Computed values

TlIn2I3 (space group P21/m), (101) surface by r²SCAN+rVV10 → ΔE_ads(CO) with the XC functional of this run -0.203 eV, internal bond length r of CO(ads) 1.129 Å